When La2Zr2O5S2 (space group I4/mmm) is calculated with r2SCAN, the mean Bader charge (La) is 2.04 e, the mean Bader charge (Zr) is 2.64 e, the mean Bader charge (O) is -1.35 e and the mean Bader charge (S) is -1.30 e. When Tl2ScPaTe4 (space group P2/m) is calculated with r²SCAN+rVV10, the mean Bader charge (Tl) is 0.48 e, the mean Bader charge (Sc) is 1.64 e, the mean Bader charge (Pa) is 1.72 e and the mean Bader charge (Te) is -1.08 e. We ran r2SCAN on BaNiScS3 (space group P-1) and found that its gap slope with pressure is -20.2 meV/GPa, its calculated gap slope with log volume is 1.24 eV, its calculated least direct gap slope with log volume is 1.70 eV, its log moment slope with log volume is 0.49 and its hydrostatic bulk modulus is 61.4 GPa. When RbSeF6 (space group R-3m) is calculated with r²SCAN shifted to the HSE06 gap, the calculated onset above band gap is 0.03 eV, the onset of direct absorption at 10 per μm is 1.92 eV, the direct absorption at 589 nm is 0.47 per μm and the efficiency of an ideal solar cell 0.5 μm thick by direct absorption is 9.5 %. We ran r²SCAN+rVV10 shifted to the HSE06 gap on Sn2Sb2Te4S (space group P-3m1) and found that its calculated onset above band gap is 0.30 eV, its onset of direct absorption at 10 per μm is 0.96 eV, its direct absorption at 589 nm is 100 per μm and its efficiency of an ideal solar cell 0.5 μm thick by direct absorption is 6.3 %. When ferroelectric perovskite CdTiO3 (space group Pna21) is calculated with r2SCAN, the nearest neighbours (Ti–O) is 1.88 Å and the nearest neighbours (Cd–O) is 2.25 Å. We ran r2SCAN on K2CaMgH6 (space group Fm-3m) and found that its volume is 14.9 Å³/atom. We ran r2SCAN on Sc11Pd4Zn9 (space group Cmmm) and found that its plasma frequency is 3.11 eV, its rms Fermi velocity is 3.21 ×10⁵ m/s, its resistivity times mean free path is 17.8 ×10⁻¹⁶ Ω m², its lowest plasma frequency is 2.33 eV, its highest plasma frequency is 4.10 eV and its resistivity times mean free path along best axis is 11.4 ×10⁻¹⁶ Ω m².